Calculated properties

Task: estimate the r2SCAN meta-GGA result for calcium iron oxide (Ca2Fe3O8) [P-1, triclinic].
Answer: density 4.15 g/cm³, energy above competing phases 4 meV/atom and cohesive energy 5.22 eV/atom

Task: estimate the GGA-PBE result for yttrium magnesium iron antimonide (Y3Mg3FeSb2) [P-62m, hexagonal].
Answer: energy of formation -0.55 eV/atom